Formula & Symmetry & Case & Method & Refractive index at 589 nm including excitonic effects \\
\hline
orthorhombic ordered Ge$_{0.5}$Si$_{0.5}$O$_{2}$ & No. 65 & pressure: 8 GPa & HSE06+BSE & 1.910 \\